At the mBJ level, Mg7S5Se2 (R-3m) shows a me* of 0.37 m0.
According to r2SCAN, Cd2SSe (No. 166) ([1-100], [11-20] shear strain component = +4.5%) has a mean NN distance of 2.733 Å, a minimum first-shell distance around Se of 2.793 Å and a longest Se bond length in the first coordination shell of 2.851 Å.
According to r2SCAN, CoPt2Ni3Si6 (No. 99) (-0.5% [110] uniaxial strain) has a reflectivity at 589 nm of 51.13 %, a refractive index at 589 nm of 3.459, an imaginary part of the refractive index at 589 nm of 2.903, a refractive index at 193 nm of 2.036 and an imaginary part of the refractive index at 193 nm of 2.468.
At the LDA+SOC level, LiVSe2 (No. 164) (4 GPa) shows a net magnetization of 0.40 μB/atom.
According to LAK, TiNiCo2 (No. 123) (in the TiRhCo2 lattice) (remark: doubtful) has an electronic DOS in a window of about ±0.2 eV centered on the Fermi energy of 0.443 states/eV per atom, a Fermi velocity averaged over the Fermi surface of 3.559 10⁵ m/s, a DOS spin polarization near EF of -83.96 % and a largest local spin magnetic moment μ_spin of 1.530 μB.
At the mBEEF level, Fe4PtMn4 (I4/mmm) (remark: doubtful: it includes the strain energy of another functional's geometry) shows an enthalpy of formation of 0.06 eV atom⁻¹.
At the EAM (force field) level, PtCoCu2Al6 (No. 156) shows an arithmetic mean of the Voigt and Reuss shear moduli of 11.73 GPa, an E_Hill of 33.69 GPa, an elastic constant C11 of 106.2 GPa, an elastic constant C12 of 97.94 GPa, an elastic constant C13 of 61.12 GPa and an elastic constant C33 of 133.6 GPa.
At the r2SCAN+D3(BJ) level, Hf3VS4Se4 (P-3m1) shows an electronic DOS in a window of about ±0.4 eV centered on the Fermi energy of 0.198 states/eV per atom, a DOS spin polarization near EF of 71.79 % and a largest local spin magnetic moment μ_spin of 1.416 μB.